DFT results

YInSSe (space group #160) | PBEsol | lowest optical phonon frequency at Γ (imaginary shown as negative): 50.22 cm^-1 | lattice thermal conductivity (κxx + κyy + κzz)/3 at 300 K: 0.854 W m-1 K-1 | phonon thermal conductivity perpendicular to the c-axis at 300 K: 1.041 W m-1 K-1 | lattice thermal conductivity κL along c at 300 K: 0.479 W m-1 K-1 | κl,avg (300 K, no isotope scattering): 0.858 W m-1 K-1
Cu5Si (space group #65) | PBEsol+D3(BJ) | near-Fermi-level density of states (DOS, window half-width ≈ 0.2 eV): 0.308 states/eV per atom
Ga5PAsSb3 (space group #160), biaxial ε∥ = -0.8%, (10-10) plane | r2SCAN0+SOC | mean atomic volume: 25 Å^3/atom
YSc2In3Se6 (space group #12) | r2SCAN | formation energy: -1.4 eV atom⁻¹
InGa3Al2Sb6 (space group #25) | HSE06 | calculated direct gap Eg,dir: 0.910 eV
In5GaN6 (space group #21) | HSE06 | calculated direct gap Eg,dir: 0.786 eV
Sr2CdI6 (space group #162) | LDA | hole effective mass mh* harmonically averaged over directions: 0.603 m_e | polycrystalline shear modulus in the Voigt-Reuss-Hill approximation: 6.21 GPa | isotropic Young's modulus in the Voigt–Reuss–Hill (VRH) scheme: 16.26 GPa | C11: 29.51 GPa | C12: 10.10 GPa | C13: 8.33 GPa
Ag2CuAsS4 (space group #82) | HSE06 | calculated electronic band gap: 1.5 eV
FeIr4 (space group R-3m) | OFR2 | near-Fermi-level density of states (DOS, window half-width ≈ 0.2 eV): 0.979 states/eV per atom | near-EF spin polarization: -8.28 % | max. atomic spin moment ms: 2.645 Bohr magnetons
La2Ag6AlGa3 (space group #187), same cell size and shape as Sr2Ag6AlGa3 | PBEsol (remark: without LO-TO splitting) | highest-frequency Γ mode without LO–TO splitting: 274 cm^-1
VTaGe4 (space group C2/m) | HSE06 | lowest optical phonon frequency at Γ (imaginary shown as negative): 133.9 cm^-1
CrFeCoPb (space group #216) | SCAN (remark: doubtful: the cells may be in different spin or electronic states, so their differences needn't come from the stated change) | near-Fermi-level density of states (DOS, window half-width ≈ 0.2 eV): 1.133 states/eV per atom | mean Fermi velocity ⟨vF⟩: 2.671 10⁵ m/s | near-EF spin polarization: -16.67 % | max. atomic spin moment ms: 2.806 Bohr magnetons
LiCu3 (space group #221) | PET-OMAD-S (machine-learned potential) | mean atomic volume: 11 Å^3/atom
TaW2Mo5 (space group #139) | PBEsol | room-temperature resistivity: 4 μΩ·cm
BaPbCdO2Cl2 (space group #8) | mBJ | calculated direct gap Eg,dir: 3.766 eV
Co3PtN (space group #221), biaxial ε∥ = -1%, (001) plane | PBEsol | lowest optical phonon frequency at Γ (imaginary shown as negative): 96.68 cm^-1
Na2ThPbSeS3 (space group Pm) | PBEsol | static relative permittivity: 20
TiGeS2Se2 (space group #12), same cell size and shape as SiGeS2Se2 | r2SCAN+rVV10 | near-Fermi-level density of states (DOS, window half-width ≈ 0.2 eV): 0.184 states/eV per atom
Rb2MgH4 (space group I4/mmm) | r2SCAN+D4 | calculated direct gap Eg,dir: 4.106 eV
HfZrO4 (space group P2/c) | PET-OMAD-S (machine-learned potential) (remark: without LO-TO splitting) | highest-frequency Γ mode without LO–TO splitting: 775 cm^-1
SrAgZnGe2 (space group #119) | AM05 | calculated electronic band gap: 0.0 eV
NiCuGe (space group #38) | PBEsol (remark: without LO-TO splitting) | highest-frequency Γ mode without LO–TO splitting: 345 cm^-1
Rb2LiRhBr6 (space group P-3m1), +1% uniaxial strain along [11-20] | r2SCAN | static relative permittivity: 8
InAl3P3Sb (space group #25) | AM05 | formation energy: -0.3 eV atom⁻¹
Pt7Zn (space group #225) | PBEsol | compression modulus: 269 GPa
Sc2S (space group #164) | AM05 | calculated electronic band gap: 0.0 eV
Ca4Au2BiP (space group #10) | r2SCAN | calculated electronic band gap: 0.0 eV
LiSrCuCl6 (space group #149) | HISS | calculated electronic band gap: 2.0 eV
In2GaAlAs4 (space group #121) | PET-MAD-S 1.6 (machine-learned potential) | formation energy: -0.4 eV atom⁻¹
LuAgO2 (space group #194) | SevenNet-l3i5 (machine-learned potential) | formation energy: -2.4 eV atom⁻¹
Be2SeTe (space group #122), biaxial ε∥ = +0.75%, (100) plane | r2SCAN | static relative permittivity: 8
Hf4Au4InGa3 (space group P-43m) | HSE12 | vL (polycrystal): 4.235 km s⁻¹ | shear sound speed (polycrystalline): 2.290 km s⁻¹ | ΘD (elastic): 277.3 K